Simulation summary

r²SCAN+rVV10 gives a neutral P vacancy in fibrous red P (P-1) (site 2i at 0.04 0.95 0.42, P-rich) an E<sub>f</sub> of 1.37 eV.
DFT-r2SCAN gives the Al<sub>7</sub>Cu<sub>2</sub>LaY<sub>2</sub> (01-12) surface (R-3m, No. 166) (CuAl<sub>2</sub> termination above Y) a tensile surface stress τ averaged over in-plane directions of 1.3 N/m.
DFT-HSE06 predicts that In incorporated on the Sn sublattice in B<sub>4</sub>O<sub>7</sub>Sn (Pmn2<sub>1</sub>, No. 31) has a (+1/0) charge transition level above the VBM of 1.36 eV, a (+1/0) charge transition level below the CBM of 3.44 eV, a (0/−1) charge transition level above the VBM of 2.15 eV and a (0/−1) charge transition level below the CBM of 2.64 eV.
DFT-HSE06 predicts that the monoclinic Cu<sub>2</sub>S<sub>3</sub>Si (201) surface (S termination above Si (out of SiS), S (out of CuS) and Cu, from the bulk band edges) has an ionization energy of 5.79 eV.